Computed values

crystal, space group, case, method, calculated minimum direct band gap [eV]
Zr6MoWN12, Cm, "ε_[010] = +0.5%, uniaxial", HSE06 hybrid DFT, 2.815